## bare Cu(111), surface Cu atom (bonded to H and 9 Cu, and to Si of the adsorbate; 0.1 Å above the adsorbate-free surface's top heavy atom) beside the adsorbed product of the step SiH2Cl2 → SiH2Cl* + Cl*, coverage 1.14 per nm²
RPBE ΔSCF on r²SCAN+rVV10 geometries results
remark: its lab check passed, but had no case like this; the product may have lower forms
BE(Cu 2p3/2) relative to the Fermi edge with single-line experimental calibration: 933.06 eV
Cu 2p3/2 BE shift from the substrate signal: 0.25 eV